InCaNaF₆ (P3); hybrid DFT (HSE06); heat of formation: -3.15 eV atom⁻¹
ZnAuHf₄C₂ (P6̄m2); MACE-MPA-0 (machine-learned potential); heat of formation: -0.70 eV atom⁻¹
HfGe3 (Cmcm); DFT (r2SCAN); heat of formation: -0.25 eV atom⁻¹
ScOs2 (Fd-3m); vdW-DF-cx; heat of formation: -0.30 eV atom⁻¹
In₄Ga₈AsPSb₁₀ (Cm); DFT (r2SCAN); heat of formation: -0.21 eV atom⁻¹
LuSiO (R3̄m); hybrid DFT (HSE06); heat of formation: -2.23 eV atom⁻¹
Pt₈Ir (I4/mmm); AM05 (remark: doubtful: it includes the strain energy of another functional's geometry); heat of formation: 0.04 eV atom⁻¹
AlAg₄Mg₃ (I4/mmm); r2SCAN+SOC (remark: doubtful: it includes the strain energy of another functional's geometry); heat of formation: -0.19 eV atom⁻¹
TiSnO4 (I-4m2); LAK (remark: doubtful: it includes the strain energy of another functional's geometry); heat of formation: -2.66 eV atom⁻¹
Sc₃YLi₄Te₈ (C2/m); DFT (r2SCAN); heat of formation: -1.40 eV atom⁻¹
Rh₄TiHf₅ (P4/mmm); rSCAN (remark: doubtful: it includes the strain energy of another functional's geometry); heat of formation: -0.74 eV atom⁻¹
CuPt₃Si₆ (R3̄m); SCAN+rVV10 (remark: doubtful: it includes the strain energy of another functional's geometry); heat of formation: -0.51 eV atom⁻¹
Nb₂V₂S₅Se₃ (Pm); rev-vdW-DF2; heat of formation: -0.98 eV atom⁻¹
Sc2LiAgSe4 (Ima2); DFT (PBEsol); heat of formation: -1.31 eV atom⁻¹
ScTlF₆ (R3̄); SevenNet-0 (machine-learned potential) (remark: doubtful: it relaxed to a cell whose proportions differ from the given one's by over 8%); heat of formation: -2.85 eV atom⁻¹
Cu₄ZrLi (F4̄3m); DFT (r2SCAN); heat of formation: -0.11 eV atom⁻¹
CsZnCoH6 (P312); DFT (LDA); heat of formation: -0.27 eV atom⁻¹
SnCdPb₆S₈ (P2/m); GAM (remark: doubtful: it includes the strain energy of another functional's geometry); heat of formation: -0.38 eV atom⁻¹
Ni₂ZrCoSi₄ (Pmm2); DFT (r2SCAN) (remark: doubtful: it includes the strain energy of another functional's geometry); heat of formation: -0.37 eV atom⁻¹
Zn₇PbO₈ (P3m1); LAK (remark: doubtful: it includes the strain energy of another functional's geometry); heat of formation: -1.67 eV atom⁻¹
Ga₆Mg₂N (Fm3̄m); hybrid DFT (HSE06); heat of formation: 0.21 eV atom⁻¹
MgSr₃O₄ (Pm3̄m); MACE-MPA-0 (machine-learned potential); heat of formation: -2.65 eV atom⁻¹
CuCoTi₆ (I4/mmm); r2SCAN+rVV10; heat of formation: -0.09 eV atom⁻¹
HgZn₅Te₆ (P1); DFT (PBEsol); heat of formation: -0.23 eV atom⁻¹
Zn₄S₂SeTe (Aem2); hybrid DFT (HSE06); heat of formation: -0.81 eV atom⁻¹
NiCoAg₅Fe₃ (Pm); TM (remark: doubtful: it includes the strain energy of another functional's geometry); heat of formation: 0.39 eV atom⁻¹
Pb₂Sn₄S₃Te₃ (P2/m); DFT (PBEsol); heat of formation: -0.31 eV atom⁻¹
Y2TaNbPb2 (P-4m2); hybrid DFT (HSE06); heat of formation: -0.32 eV atom⁻¹
PbHfSi₂O₈ (P3); MACE-MPA-0 (machine-learned potential); heat of formation: -2.47 eV atom⁻¹
Pd₂Ag₆Ru (Immm); PET-OMat-S (machine-learned potential); heat of formation: 0.19 eV atom⁻¹
CoIrSc₂ (I4₁/amd); optPBE-vdW (remark: doubtful: it includes the strain energy of another functional's geometry); heat of formation: -0.75 eV atom⁻¹
TlZn₂Nb (P4/mmm); hybrid DFT (HSE06); heat of formation: 0.05 eV atom⁻¹